Task: estimate the HSE06 on r²SCAN geometries result for an O atom (bonded to 1 In and 2 Ga; 3.04 Å from the defect) at an O vacancy holding two H (charge 0; as two H on metals; the missing O was bonded to 2 In and 2 Zn; nearest metals In at 2.0 Å, Zn at 2.2 Å, In at 2.3 Å, Zn at 2.5 Å and Zn at 3.5 Å) in amorphous InGaZnO4 with a low mass density of 5.53 g cm⁻³ (remark: such values missed their lab check; a learned potential made the glass).
Answer: C_Q (e²qQ/h) of ¹⁷O 4.06 MHz